At the r2SCAN+rVV10//rev-vdW-DF2 level, the CHCC adsorbate on a Mo/Si-terminated (110) slab of tetragonal MoSi2 (remark: the same calculation in rev-vdW-DF2 missed its lab check) shows an energy of formation from CH4(g) and H2(g) of 4.74 eV.
At the optB88-vdW//rev-vdW-DF2 level, CH3N(C)CH2CH2N(CH2)CH3 on the Al/Co-terminated (110) surface of CoAl (remark: the same calculation in rev-vdW-DF2 missed its lab check) shows a ΔE_form with CH4, NH3 and H2 gases as the energy reference of 4.89 eV.